| Formula | Symmetry | System | Theory | Remark | Result |
|---|---|---|---|---|---|
| amorphous In-Ga oxide (In:Ga = 1:1) | - | O atom (neighbours In at 2.22 Å (which has 5 O), In at 2.24 Å (5 O), Ga at 2.24 Å (5 O), In at 2.30 Å (5 O); 2.42 Å from the defect) at an O vacancy (charge +2; the missing O was bonded to 2 In and 1 Ga; nearest metals In at 1.9 Å, In at 2.3 Å, Ga at 2.6 Å, Ga at 3.1 Å and In at 3.2 Å) | HSE06 ΔSCF on r²SCAN geometries | not checked against measurements; a learned potential made the glass; without the cell's charged background, about 0.2 eV higher per unit of positive charge | ΔBE(O 1s) relative to the O mean in the defect-free film 0.00 eV |
| nitrided SiO2 on Si0.75Ge0.25(110) strained in-plane to match Si | - | O atom (bonded to 2 Si at 1.61 to 1.66 Å with an angle of 145°; 3.4 Å from the defect's centre; 0.5 Å into the amorphous SiO2 from the interface) at a Si dangling bond (backed by two Si and one Ge) (charge 0; spin moment 1 μB; 1.0 Å into the Si0.75Ge0.25 from the interface) in a stack | r²SCAN ΔSCF on HSE06 geometries | atoms' shifts narrowly missed their lab check; one small model of the interface; the mean of any spin-split line | oxygen 1s binding energy minus its average over the interior of the amorphous SiO2 lacking the defect -0.70 eV |
| amorphous In-Ga-Zn-O (In:Ga:Zn = 1:1:4) | - | O atom (of a hydroxyl; neighbours Ga at 1.87 Å (which has 4 O), Zn at 2.10 Å (4 O), Zn at 2.25 Å (4 O); H at 0.986 Å; 0.99 Å from the defect) at interstitial H (charge -1; as a hydroxyl; nearest metals Ga at 2.4 Å, Ga at 2.6 Å, Ga at 2.6 Å, Zn at 2.7 Å and Zn at 2.8 Å) | LAK ΔSCF on r²SCAN geometries | a learned potential made the glass; it may ionize in a larger cell; metals trap two of the electrons, and in HSE06 such forms are almost never as stable as charge +1; includes a lasting rearrangement of the glass; without the cell's charged background, about 0.2 eV higher per unit of positive charge | ΔBE(O 1s) relative to the O mean in the defect-free film 2.14 eV |
| In-Ga-O in the amorphous phase (In:Ga at. ratio 1:5) | - | O atom (neighbours Ga at 1.86 Å (which has 4 O), Ga at 1.91 Å (5 O), In at 2.14 Å (6 O); 3.73 Å from the defect) at an O vacancy (charge +2; the missing O was bonded to 1 In and 2 Ga; nearest metals Ga at 2.5 Å, In at 2.7 Å, In at 3.4 Å, Ga at 3.6 Å and Ga at 3.7 Å) | LAK ΔSCF on r²SCAN geometries | not checked against measurements; a learned potential made the glass; includes a lasting rearrangement of the glass; without the cell's charged background, about 0.2 eV higher per unit of positive charge | ΔBE(O 1s) relative to the O mean in the defect-free film -0.42 eV |
| amorphous Ga-Zn oxide (Ga:Zn = 2:1) | - | O atom (neighbours Ga at 1.84 Å (which has 4 O), Ga at 1.90 Å (4 O), Ga at 1.90 Å (5 O)), defect-free, quenched sample 7 | r²SCAN ΔSCF | not checked against measurements; a learned potential made the glass | ΔBE(O 1s) relative to the O mean in the defect-free film 0.35 eV |
| amorphous HfO2 and amorphous SiO2 between TiN(001) electrodes with 1.7 more O per nm² | - | O atom (bonded to 2 Si at 1.61 to 1.65 Å with an angle of 144°; 2.7 Å from the defect's centre; 4.7 Å into the amorphous SiO2 from the electrode's outer plane) at N on O's site (2.1 Å into the amorphous SiO2 from the electrode's outer plane) in a stack | LAK ΔSCF on r²SCAN geometries | atoms' shifts narrowly missed their lab check; one small model of the interface; the stack has a lower, rebuilt form; the shift's zero is unsure by a few tenths of an eV; includes this model's interface dipole | O 1s core-level shift relative to the mean binding energy 3 to 5.5 Å from the metal in defect-free amorphous HfO2 0.82 eV |
| In-Zn-O in the amorphous phase (In:Zn at. ratio 1:1) | - | O atom (neighbours Zn at 1.95 Å (which has 4 O), Zn at 2.00 Å (5 O), In at 2.20 Å (6 O), In at 2.35 Å (6 O)), undefected host, quenched structure no. 6 | LAK ΔSCF on r²SCAN geometries | not checked against measurements; a learned potential made the glass | ΔBE(O 1s) relative to the O mean in the defect-free film -0.24 eV |
| baddeleyite-type hafnium(IV) oxide | - | complex of lutetium substituting for hafnium and silicon substituting for hafnium (Lu_Hf–Si_Hf), charge -1, atom: O with 1 Si at 1.63 Å, 1 Hf at 2.04 Å and 1 Lu at 2.25 Å, 1.6 Å from the defect | r²SCAN ΔSCF | such values missed their lab check | O 1s core-level shift relative to the same site in the perfect crystal 0.66 eV; O 1s core-level shift with respect to the site-averaged pristine bulk value 0.41 eV; initial-state term of ΔE_B(O 1s) (defective minus perfect crystal, same site) 0.13 eV; final-state term of the O 1s CLS (referenced to the equivalent site in the defect-free bulk) 0.53 eV |
| hydroxylated (0001) slab of wurtzite ZnO (bridging OH: 5.6 nm⁻²) | - | O atom (bonded to C, and to Zn of the surface; accepting an H bond from O) of intact adsorbed CO, surface coverage 0.92 nm⁻² | r²SCAN ΔSCF on r²SCAN+rVV10 geometries | not checked against measurements; the slab has an unscreened polarization field; a bond of the surface opens | ΔBE(O 1s) vs. O bonded to C in CO(g) -8.34 eV; initial-state term of ΔE_B(O 1s) relative to O attached to C in CO gas -4.57 eV; final-state term of ΔBE(O 1s) vs. gas-phase CO (reference O bonded to C) -3.77 eV |
| α-Al2O3 | R-3c | interstitial Ir, charge +1, atom: O with 4 Al at 1.85 to 2.40 Å and 1 Ir at 2.01 Å, 2.0 Å from the defect | r²SCAN ΔSCF | such values missed their lab check | E_B(O 1s) − E_B(O 1s, perfect crystal) 0.61 eV; initial-state contribution to the O 1s core-level shift relative to the perfect crystal 1.10 eV; core-hole screening component of the oxygen 1s XPS chemical shift vs. the defect-free crystal -0.49 eV |
| SiO2 on (001) silicon (model 3) | - | O atom (bonded to 2 Si at 1.61 to 1.62 Å with an angle of 156°; 4.1 Å from the defect's centre; 0.3 Å into the amorphous SiO2 from the interface) at a Si vacancy with added 3 H (charge +1; 3.3 Å into the Si from the interface) in a stack | r²SCAN ΔSCF on HSE06 geometries | atoms' shifts narrowly missed their lab check; one small model of the interface; a final state kept from drawing electrons into an empty level | O 1s chemical shift relative to the same atom in the absence of the defect 0.23 eV |
| amorphous Al2O3 with an amorphous HfO2 overlayer | - | O atom (bonded to 1 H at 0.96 Å and 2 Al at 1.89 to 1.99 Å; bonded to the added H; 2.6 Å into the amorphous Al2O3 from the interface) at interstitial H (charge +1; 1.9 Å into the amorphous Al2O3 from the interface) in a stack | HSE06 ΔSCF | atoms' shifts narrowly missed their lab check; one small model of the interface | oxygen 1s binding energy minus its average over the interior of the amorphous Al2O3 lacking the defect 2.53 eV |
| Si4O5N2-covered Si(001) | - | O atom (bonded to 2 Si at 1.62 to 1.65 Å with an angle of 168°; 4.4 Å from the defect's centre; 0.5 Å into the amorphous Si4O5N2 from the interface) at an O vacancy with added H (charge 0; spin moment 1 μB; 0.3 Å into the amorphous Si4O5N2 from the interface) in a stack | HSE06 ΔSCF | atoms' shifts narrowly missed their lab check; one small model of the interface; the mean of any spin-split line | oxygen 1s binding energy minus its average over the interior of the amorphous Si4O5N2 lacking the defect -0.80 eV |
| amorphous In-Zn oxide (In:Zn = 1:2) | - | O atom (neighbours In at 2.10 Å (which has 5 O), In at 2.16 Å (5 O), In at 2.20 Å (5 O), In at 2.62 Å (6 O); 2.66 Å from the defect) at an O vacancy holding one H (charge +1; as H on metal; the missing O was bonded to 2 In and 2 Zn; nearest metals Zn at 2.0 Å, In at 2.1 Å, Zn at 2.1 Å, In at 2.5 Å and Zn at 2.9 Å) | LAK ΔSCF on r²SCAN geometries | not checked against measurements; a learned potential made the glass; without the cell's charged background, about 0.2 eV higher per unit of positive charge | ΔBE(O 1s) relative to the O mean in the defect-free film -0.04 eV |
| cubic yttrium sesquioxide | - | complex of hafnium substituting for yttrium and hafnium substituting for yttrium (Hf_Y–Hf_Y), charge 0, on the Y site with 6 O at 2.25 to 2.33 Å, atom: O with 1 Hf at 2.02 Å and 2 Y at 2.24 to 2.30 Å, 2.0 Å from the defect | HSE06 ΔSCF on r²SCAN geometries | such values missed their lab check | E_B(O 1s) − E_B(O 1s, perfect crystal) -0.18 eV |
| amorphous SiO2 with an amorphous Hf0.5Zr0.5O2 overlayer | - | O atom (bonded to 1 Zr at 1.90 Å and 1 Hf at 1.96 Å with an angle of 155°; 3.6 Å from the defect's centre; 1.3 Å into the amorphous Hf0.5Zr0.5O2 from the interface) at an O vacancy (charge 0; 2.7 Å into the amorphous Hf0.5Zr0.5O2 from the interface) in a stack | r²SCAN ΔSCF on HSE06 geometries | atoms' shifts narrowly missed their lab check; one small model of the interface | oxygen 1s binding energy minus its average over the interior of the amorphous Hf0.5Zr0.5O2 lacking the defect -0.20 eV |
| Ga-Zn-O in the amorphous phase (Ga:Zn at. ratio 1:2) | - | random atom, defectless | LAK ΔSCF on r²SCAN geometries | not checked against measurements; a learned potential made the glass | maximum ΔE_B(O 1s) over 56 sites, referenced to the mean for O in the defect-free film 1.08 eV; 1-standard-deviation spread of the O 1s XPS chemical shift over 56 sites 0.42 eV; ΔBE(O 1s) vs. the defect-free film's O mean, avg. of the 12 sites bonded to 2 Ga + 1 Zn 0.10 eV; ΔBE(O 1s) vs. the defect-free film's O mean, avg. of the 5 sites bonded to 2 Ga + 2 Zn 0.29 eV; ΔBE(O 1s) vs. the defect-free film's O mean, avg. of the 11 sites bonded to 1 Ga + 2 Zn -0.33 eV; ΔBE(O 1s) vs. the defect-free film's O mean, avg. of the 18 sites bonded to 1 Ga + 3 Zn 0.14 eV |
| amorphous In-Ga-Zn-O (In:Ga:Zn = 1:2:1) | - | O atom (neighbours Ga at 1.88 Å (which has 4 O), Zn at 2.00 Å (4 O), Zn at 2.06 Å (4 O), In at 2.37 Å (7 O)), undefected host, quenched structure no. 5 | LAK ΔSCF on r²SCAN geometries | not checked against measurements; a learned potential made the glass | ΔBE(O 1s) relative to the O mean in the defect-free film -0.30 eV |
| amorphous In-Ga-Zn-O (In:Ga:Zn = 2:1:1) | - | O atom (neighbours Ga at 1.89 Å (which has 5 O), In at 2.14 Å (6 O), In at 2.18 Å (6 O), In at 2.48 Å (6 O)), undefected host, quenched structure no. 8 | r²SCAN ΔSCF | not checked against measurements; a learned potential made the glass | ΔBE(O 1s) relative to the O mean in the defect-free film -0.07 eV |
| amorphous InGaZnO4 with an amorphous Al2O3 overlayer | - | O atom (bonded to 1 Zn at 1.93 Å, 2 Ga at 1.99 to 2.10 Å and 1 In at 2.14 Å; 2.4 Å from the defect's centre; 3.9 Å into the amorphous InGaZnO4 from the interface) at an O vacancy (charge 0; 3.9 Å into the amorphous InGaZnO4 from the interface) in a stack | HSE06 ΔSCF | atoms' shifts narrowly missed their lab check; one small model of the interface; includes a wider rearrangement of the stack | oxygen 1s binding energy minus its average over the interior of the amorphous InGaZnO4 lacking the defect -0.25 eV |
| α-cristobalite SiO2(101) with 4.9 Si-H per nm² | - | O atom (in HO2; bonded to H and O) of reacted O2 (turned into HO2 (with H from the slab, on Si)), coverage 0.61 per nm² | r²SCAN ΔSCF on r²SCAN+rVV10 geometries | not checked against measurements; other products may be lower; less sure, as electrons probably drifted into a level that the hole pulls down | O 1s BE shift from O with 2 bonded H neighbors in H2O vapor -0.15 eV; screening contribution to the O 1s binding energy shift with respect to O bound to 2 H atoms in gaseous H2O -2.28 eV |
| orthorhombic Hf0.5Zr0.5O2 between TiN(111) electrodes with 5.6 more O per nm² | - | O atom (bonded to 1 Al at 1.78 Å, 1 Hf at 2.10 Å and 1 Zr at 2.22 Å; bonded to the added Al; 3.7 Å into the orthorhombic Hf0.5Zr0.5O2 from the electrode's outer plane that the polarization points away from) at Al on Zr's site (3.1 Å into the orthorhombic Hf0.5Zr0.5O2 from the electrode's outer plane that the polarization points away from) in a stack | r²SCAN ΔSCF | atoms' shifts narrowly missed their lab check; one small model of the interface; the oxide has a head-to-head domain wall | O 1s chemical shift relative to the same atom in the absence of the defect 0.00 eV |
| monoclinic-phase (001) HfO2 on top of a-SiO2 | - | O atom (bonded to 2 Hf at 1.95 to 1.97 Å with an angle of 112°; 4.5 Å from the defect's centre; 0.3 Å into the monoclinic HfO2 from the interface) at interstitial H (charge -1; 4.1 Å into the amorphous SiO2 from the interface) in a stack | PBEsol ΔSCF on HSE06 geometries | atoms' shifts narrowly missed their lab check; one small model of the interface | O 1s chemical shift relative to the same atom in the absence of the defect -2.31 eV; initial-state part of the defect-induced O 1s BE shift (same atom, with vs. without the defect) -1.63 eV; ΔE_B^final(O 1s), screening term only, vs. the same atom without the defect -0.68 eV |
| a-HfO2/ML-MoS2 | - | O atom (bonded to 1 O at 1.46 Å and 3 Hf at 2.09 to 2.29 Å; 1.5 Å from the defect's centre; 2.4 Å into the amorphous HfO2 from the interface) at an O dangling bond (backed by three Hf) (charge +1; 1.5 Å into the amorphous HfO2 from the interface) in a stack | r²SCAN ΔSCF on HSE06+D3(BJ) geometries | atoms' shifts narrowly missed their lab check; one small model of the interface; the defect has rebonded away from its first site | O 1s chemical shift relative to the same atom in the absence of the defect 3.26 eV |